Computed values

Calculations on H3PO4-induced Nb–N bond rupture in the oxidized niobium nitride surface model NbO(OH)2-NHNbO(OH)2 under aqueous conditions (3 additional explicit waters, etchant concentration 1 mol L⁻¹, via initial coordination of the entering ligand to the metal, not the lowest route located) with ωB97M-V/C-PCM//B3LYP-D4 (remark: this method missed its lab check; the metal has fewer neighbors than in many solids, so may react far more easily than its film; the metal may hold too few waters; ωB97M-V's barriers on metals are below measured ones; forms with a further bridge, which can be much lower, were left out) yield a Gibbs energy barrier at 25 °C (largest rise from the reactants or any minimum reached first) of 34.0 kJ/mol.
Calculations on EtI adsorbed on bare W(110) (coverage 0.88 per nm², reacted: split into C2H5 (on W) and I (on W), 1 I-C bond opened) with rev-vdW-DF2 (remark: the same calculation in r2SCAN+rVV10 missed its lab check; other products may be lower) yield a reactive adsorption energy from the gas (negative if exothermic) of -3.23 eV.
With HSE06 on r²SCAN geometries, we obtain for an O atom (neighbours Ga at 1.84 Å (which has 4 O), Ga at 1.91 Å (4 O), Zn at 2.15 Å (4 O); 1.6 Å from the defect) at an O vacancy (charge +1; the missing O was bonded to 3 Ga; nearest metals Ga at 1.6 Å, Ga at 2.0 Å, Ga at 2.1 Å, Zn at 3.1 Å and Ga at 3.1 Å) in amorphous gallium zinc oxide with an atomic Ga:Zn ratio of 5:1 (remark: a learned potential made the glass; this form is never the stable one in HSE06) a net s spin on the atom (in its PAW sphere) of 0.006 electrons and a net p spin on the atom (in its PAW sphere) of 0.044 electrons.
With r²SCAN on r²SCAN+rVV10 geometries, we obtain for an F atom (bonded to Ir of the surface) of intact adsorbed ClF3 on O-covered Ir(111) (0.25 ML, fcc sites, 2×2) (at a coverage of 0.98/nm²) (remark: partly dissociated, with a bond stretched by over 18%; at best metastable, as a reacted form is lower) a Bader charge of F (ground state) of -0.57 e, a Bader charge of F (with the core hole, counting its charge) of -0.01 e and an adsorbate's gain of Bader electrons with the core hole (which overstates the charge transfer) of 0.59.
With r²SCAN+rVV10, we obtain for the reaction O-SiHMe2* + H → O-SiHMe(CH2)* + H2 (hydrogen abstraction by a radical; following O-H* + SiH2Me2 → O-SiHMe2* + H2; the grafted Si is bonded to one O of the surface) on α-cristobalite SiO2(101) surface with 4.9 single silanol groups/nm² (1.63 nm² supercell) a highest occupied level of the slab (after the step, with any gaseous product gone, relative to vacuum) of -6.37 eV, a lowest unoccupied level of the slab (after the step, with any gaseous product gone, relative to vacuum) of -3.27 eV and a change in the cell's outward dipole (after the step, with any gaseous product gone, from the surface before the step) of -0.03 e Å.
Calculations on an unsupported (001) thin film of brookite-phase TiO2 with 6 cation layers (indexed with a = 9.2 Å, b = 5.4 Å, c = 5.1 Å, coverage of 1 NH3 per 50 Å² on each surface) with r²SCAN+rVV10 (remark: not checked against measurements) yield a mean bond length of NH3 bound to 1 cation (at the surface) of 2.20 Å, a mean Bader charge of NH3 bound to 1 cation (at the surface) of 0.08 e, a mean bond length of O bound to 2 cations (at the surface) of 1.85 Å, a mean Bader charge of O bound to 2 cations (at the surface) of -1.12 e, a mean bond length of O bound to 3 cations (at the surface) of 1.98 Å and a mean Bader charge of O bound to 3 cations (at the surface) of -1.19 e.
Calculations on a Si dangling bond (backed by two Si and one Ge, a centre of the Pb family) near the interface of SiO2 on Si0.75Ge0.25(001) strained to Si (0.9 Å into the Si0.75Ge0.25 from interface 1, total charge 0, reaction: Si-H + HF → Si-F + H2) with r²SCAN+rVV10 + transition-state theory with a kT/h prefactor (remark: one path at one site in one model; the products have a lower arrangement; not checked against measurements) yield a log10 of the zero-point-corrected reverse rate per second (at 125 °C) of -12.0 and a log10 of the zero-point-corrected reverse rate per second (at 400 °C) of -1.6.
Calculations on the reaction SiH4(g) → SiH3* + H* (dissociative adsorption; SiH3 goes to the Ge atom and H to the Si atom) at neighbouring atoms of two dimers in one row (bare Si and bare Ge) on adsorbate-free Si(001)-(2×1) (2.36 nm² surface cell) with transition-state theory on rev-vdW-DF2//r²SCAN+rVV10 (remark: r2SCAN+rVV10 missed its lab check on barriers; a state with two lone dangling bonds may have a lower, spin-polarized form) yield a log10 of the rate of crossing the barrier in s⁻¹ (from the gas at 1 Torr, per free site, 400 °C) of 1.4, a log10 of the rate of crossing the barrier in s⁻¹ (from the gas at 1 Torr, per free site, 600 °C) of 1.8, a log10 of the rate of crossing the barrier in s⁻¹ (from the gas at 1 Torr, per free site, 800 °C) of 2.1, a log10 of the rate of crossing the barrier in s⁻¹ (from the gas at 1 Torr, per free site, 1000 °C) of 2.4, a log10 of the rate constant of crossing the barrier in s⁻¹ (from the adsorbed state, 400 °C) of 8.7 and a log10 of the rate constant of crossing the barrier in s⁻¹ (from the adsorbed state, 600 °C) of 9.5.
With PBE0-D3(BJ)/SMD//B3LYP-D4, we obtain for the In-N bond-breaking step in wet etching by aqueous HF2⁻ (with InN in alkali modeled as the [In(OH)3-NH2]⁻ cluster) (plus 3 explicit H2O, etchant conc. 1 M, route beginning with attachment of the incoming group to the metal) (remark: this method missed its lab check; the change with temperature is unreliable; continuum solvation is poor at so high a charge; the metal has fewer neighbors than in many solids, so may react far more easily than its film; the metal may hold too few waters; ωB97M-V's barriers on metals are below measured ones) a log10 of the Eyring rate per bond in s⁻¹ (80 °C, 1 mol/L of etchant) of 8.7.
With PBEsol on HSE06 geometries, we obtain for a nearest-neighbor F_i–F_i pair in InGaZnO4 (P2/m, monoclinic) (Ga and Zn ordered in rows, charge -1, spin 1/2, about Cs symmetry, nucleus: O with 2 Ga at 1.91 Å and 1 Zn at 2.24 Å, part of the defect and with the most spin) (remark: this charge is never the stable one) an isotropic ¹⁷O hyperfine coupling a of -24.5 MHz, an axial ¹⁷O hyperfine coupling b (A∥ = a + 2b) of -90.3 MHz, a quadrupole coupling eQVzz/h of ¹⁷O of -9.55 MHz and a net spin on the atom (in its Voronoi cell) of 0.596 electrons.
Calculations on the gas-phase electron-impact dissociative ionization AlCl2(OH) + e⁻ → Cl⁺ + AlCl(OH) + 2e⁻ with B2GP-PLYP-D3(BJ)//ωB97X-D3(BJ) (remark: not checked against measurements) yield a thermochemical threshold energy at 0 K of 17.85 eV.
With B2GP-PLYP-D3(BJ)//ωB97X-D3(BJ), we obtain for the SiCl3⁻ + Co(CO)3 fragmentation channel in DEA to gaseous Co(SiCl3)(CO)3 (remark: not checked against measurements; the double hybrid and the other functionals disagree; spin-contaminated) a thermochemical threshold energy at 0 K of 1.09 eV.
With r²SCAN+rVV10, we obtain for Au_3/TiC(100) (clean surface) (energetically best arrangement flat on the substrate) a shortest Au-Au distance within the cluster of 2.74 Å, a shortest distance to a surface C atom of 2.07 Å, a net Bader charge on the cluster of -0.46 e, a net Hirshfeld spin moment on the cluster of 0.0 μB and an adhesion energy against the free cluster frozen in this shape (positive if bound) of 4.97 eV.
Calculations on N_O in ordered Hf0.5Zr0.5O2 (Pc, monoclinic) (polar orthorhombic phase, Hf and Zr in alternate (001) planes, charge 0, spin 1/2, on the O site with 2 Hf and 1 Zr at a mean 2.11 Å, about C1 symmetry, nucleus: Zr with 6 O at 2.04 to 2.29 Å and 1 N at 2.20 Å, 2.2 Å from the atom with the most spin) with PBEsol on HSE06 geometries (remark: this charge is never the stable one) yield a quadrupole coupling eQVzz/h of ⁹¹Zr of 14.7 MHz and a net spin on the atom (in its Voronoi cell) of -0.005 electrons.
Calculations on the transition state for diffusion of H into the stepped Mo(321) surface (end states: most stable surface site and most stable subsurface site down to 2.15 Å, moving atom: the most weakly adsorbed of 8 H per cell (14.4 nm⁻²), others remain adsorbed) with rev-vdW-DF2 yield a vibrational frequency of H in the fixed host (lower of two modes across the path) of 1428 cm⁻¹ and a vibrational frequency of H in the fixed host (higher of two modes across the path) of 1934 cm⁻¹.
Calculations on an O atom (bonded to 3 Ga; 2.46 Å from the defect) at an O vacancy holding one H (charge -1; as H on metal; the missing O was bonded to 4 Ga; nearest metals Ga at 1.9 Å, Ga at 2.1 Å, Ga at 2.2 Å, Ga at 2.3 Å and Ga at 3.2 Å) in amorphous form of Ga2O3 with r2SCAN (remark: not checked against measurements; a learned potential made the glass; metals trap two of the electrons, and in HSE06 such forms are almost never as stable as charge +1; without the cell's charged background, about 0.2 eV higher per unit of positive charge; with the core hole its sign may differ) yield an initial-state O 1s binding-energy shift (relative to its element's mean in the defect-free film) of -0.31 eV and an initial-state O 1s binding-energy shift (relative to the same atom without the defect) of -0.63 eV.
With r²SCAN+rVV10, we obtain for GaN, layered hexagonal, buckling suppressed by constraint, Zr dopant on 12.5% and compensating V_cation on 4.17% of cation sites (relaxed lattice parameters and positions (zero stress), one Ga40Zr6N48 SQS, no configurational averaging) a mean Bader charge of Ga of 1.69 e, a mean Bader charge of Zr of 2.34 e and a mean Bader charge of N of -1.70 e.
Calculations on an interstitial O2 molecule in amorphous In-Ga-Zn oxide (In:Ga:Zn = 1:1:4) (next to a cavity, relaxed structure at charge 0: triplet O2 bound to Zn through one O at 2.48 Å, second O not metal-bound) with r2SCAN (remark: a learned potential made the glass; not checked against measurements, and a related check on crystals missed; one site in one model) yield an effective correlation energy U of 0.16 eV.
With ωB97M-V//r²SCAN+rVV10, we obtain for the reaction [C4H12NSi]* + Ru(tmm)(CO)3 → [C4H12NSi]Ru(tmm)(CO)2* + CO (Ru(tmm)(CO)3 = tricarbonyl(trimethylenemethane)ruthenium) at a full inhibitor layer of bis(dimethylamino)dimethylsilane (bound by SiMe2(NMe2)2 + H* → SiC4H12N* + C2H7N; 1.8 per nm²) on amorphous Al2O3 with 7.2 OH per nm² (1.11 nm² cell) (remark: not checked against measurements; an unconfirmed saddle; one patch of a glass that a learned potential made; the slab has a lower form) a transition-state energy (relative to the separated reactants) of 1.38 eV and an activation barrier (from the adsorbed state) of 1.98 eV.
Calculations on MnP-type ZrTe (relaxed using the r2SCAN functional, b the shortest axis and a the longest) with LAK + Boltzmann transport with a constant mean free path (remark: the same calculation in r2SCAN missed its lab check) yield an ordinary weak-field Hall coefficient at 295 K (negative if electron-like) (field along a) of -17.7 ×10⁻¹⁰ m³/C, an ordinary weak-field Hall coefficient at 295 K (negative if electron-like) (field along b) of 10.5 ×10⁻¹⁰ m³/C, an ordinary weak-field Hall coefficient at 295 K (negative if electron-like) (field along c) of -27.6 ×10⁻¹⁰ m³/C and an ordinary weak-field Hall coefficient at 295 K (negative if electron-like) (averaged over directions) of -11.6 ×10⁻¹⁰ m³/C.
With HSE06 on r²SCAN geometries, we obtain for a Zn atom (bonded to 4 O at 1.94 to 2.08 Å) in amorphous indium zinc oxide with an atomic In:Zn ratio of 1:5 (no defects, quench #1) (remark: such values missed their lab check; a learned potential made the glass) a quadrupole coupling C_Q of ⁶⁷Zn of -18.7 MHz.
Calculations on Si at the (20-21)[1-210] symmetric tilt grain boundary in hcp Ru (most stable site, one solute atom per 0.72 nm²) with r2SCAN yield a shortest Si-Ru distance from the solute of 2.40 Å, a Bader charge of the Si solute of 0.47 e and a Voronoi volume of the Si solute of 13.3 Å³.
With transition-state theory on r²SCAN-D4//PBE0-D3(BJ), we obtain for the gas-phase reaction Ir(acac)(CO)2 + H2 → IrH(CO)2 + Hacac (acac: acetylacetonato) (remark: not checked against measurements; the saddle lies below the separated products; oxidative addition wasn't searched) a log10 of the rate per molecule in s⁻¹ under 100 Pa of the co-reactant (200 °C) of -9.5, a log10 of the rate per molecule in s⁻¹ under 100 Pa of the co-reactant (300 °C) of -7.0 and a log10 of the rate per molecule in s⁻¹ under 100 Pa of the co-reactant (400 °C) of -5.3.
With r²SCAN+rVV10, we obtain for the reaction [C2H3O2]* + Ru(tmm)(CO)3 → [C2H3O2]Ru(tmm)(CO)2* + CO (Ru(tmm)(CO)3 = tricarbonyl(trimethylenemethane)ruthenium) at a full inhibitor layer of acetic acid (bound by AcOH + OH* → C2H3O2* + H2O; 3.9 per nm²) on amorphous Ta2O5 with 4.7 OH per nm² (1.27 nm² cell) (remark: not checked against measurements; one patch of a glass that a learned potential made; the slab has a lower form) a reaction energy (from the separated reactants to the adsorbed products) of 0.47 eV and a reaction energy (from the separated reactants to the separated products) of 0.78 eV.